Computed values

We ran r2SCAN on a free-standing (101) slab, 1.25 nm thick, of IrSi in Pnma (18-atomic-layer slab, Ir-terminated on both sides, unrelaxed spacing of 0.21 Å to the subsurface Si layer, T = 300 K, transport along [010], projected onto atomic spheres) (remark: magnetic here, unlike the bulk, perhaps spuriously; functionals differ widely on its moments) and found that its fraction of the ballistic conductance carried by layer 1 from the top (Ir) is 13.6 %, its fraction of the ballistic conductance carried by layer 2 from the top (Si) is 1.1 %, its fraction of the ballistic conductance carried by layer 3 from the top (Si) is 1.0 %, its fraction of the ballistic conductance carried by layer 4 from the top (Si) is 0.6 %, its fraction of the ballistic conductance carried by layer 5 from the top (Si) is 0.8 % and its fraction of the ballistic conductance carried by layer 6 from the top (Ir) is 16.5 %.